(101) face of alpha-cristobalite SiO$_2$ with 2.4 O-bound trimethylsilyl groups and 2.4 OH groups per square nanometre, O atom (in C5H2F6O2; bonded to C, and to Si of the surface; accepting an H bond from O) of reacted hexafluoroacetylacetone (enol) (turned into C6H5F6O2 (with CH3 from the slab, on Si)), surface coverage 0.61 nm⁻² by HSE06 ΔSCF on r2SCAN+rVV10 geometries (remark: not checked against measurements; one of several forms of this termination; other products may be lower) -> core-level O 1s binding-energy shift (relative to O bonded to C in gaseous Hhfac) -1.57 eV
amorphous InGaZnO4, O atom (neighbours Zn at 1.87 Å (which has 4 O), Zn at 1.92 Å (4 O), Zn at 1.94 Å (4 O), Zn at 2.14 Å (5 O); 2.47 Å from the defect) at interstitial H (charge -1; as H on metal; nearest metals Zn at 1.7 Å, Zn at 1.7 Å, Zn at 2.6 Å, Zn at 2.8 Å and Zn at 3.3 Å) by LAK ΔSCF on r2SCAN geometries (remark: not checked against measurements; a learned potential made the glass; usually not the lowest form at this charge; includes a lasting rearrangement of the glass; without the cell's charged background, about 0.2 eV higher per unit of positive charge) -> O 1s core-level binding energy shift relative to the O average in the defect-free film -0.71 eV
amorphous In-Ga-Zn oxide (In:Ga:Zn = 3:1:1), O atom (neighbours Zn at 1.96 Å (which has 4 O), Zn at 2.03 Å (4 O), In at 2.22 Å (4 O), In at 2.23 Å (5 O); 2.38 Å from the defect) at interstitial H (charge -1; as H on metal; nearest metals In at 1.9 Å, In at 2.0 Å, In at 2.7 Å, Zn at 2.9 Å and In at 3.2 Å) by HSE06 ΔSCF on r2SCAN geometries (remark: not checked against measurements; a learned potential made the glass; usually not the lowest form at this charge; includes a lasting rearrangement of the glass; without the cell's charged background, about 0.2 eV higher per unit of positive charge) -> O 1s core-level binding energy shift relative to the O average in the defect-free film -0.29 eV